{"formula": "Ag1 C1 N1 S1", "sg": "R3m", "case": "under uniaxial strain of +0.5% in the [1-100] direction", "xc": "DFT-PBEsol", "softest optical mode frequency at q = 0 (negative if unstable) [cm-1]": 66.90, "mean high-frequency relative permittivity": 3.801, "mean long-wavelength refractive index": 1.950}